Simulation summary

We ran ωB97M-V/SMD//B3LYP-D4 with 12 explicit outer waters on [Ti(H2O)6]³⁺ dissolved in water (octahedral, S = 1/2) and found that its mean sum of IAO partial charges on the outer water molecules is 0.96 e. When an O atom (bonded to 3 In and 1 Zn at 1.96 to 2.59 Å) in amorphous ternary oxide containing indium and zinc in a mole ratio of 1 to 1 (melt-quench model no. 2, without defects) is calculated with r²SCAN with semicore states (remark: such values missed their lab check; a learned potential made the glass; the sign means little, as η is near 1), the oxygen-17 quadrupolar coupling C_Q is 2.46 MHz. When the gas-phase dissociative electron attachment e⁻ + HiPr-amd → CH3CHNHC(CH3)NCH(CH3)2⁻ + CH3 (parent molecule: N,N'-diisopropylacetamidine) is calculated with ωB97M-V//ωB97X-D3(BJ) (remark: not checked against measurements), the thermodynamic energy threshold E_thr at 0 K is 3.27 eV. When the aqueous cleavage of the Si-N bond of Si(OSiH3)2(NH2)-NHSiH3 (a cluster model of silicon oxynitride) by water (helped by H3PO4) (3 further explicit waters, etchant at 1 mol/L, associative path) is calculated with PBE0-D3(BJ)/SMD//B3LYP-D4 (remark: this method missed its lab check; probably overstates the barrier, as another protonated group would leave first; ωB97M-V's Si-N barriers are far below those from measured etch rates), the activation free energy at 25 °C (largest rise from the reactants or any earlier minimum) is 36.3 kJ mol⁻¹ and the log10 of the Eyring rate constant per bond (s⁻¹) at 25 °C and 1 M etchant is 6.4.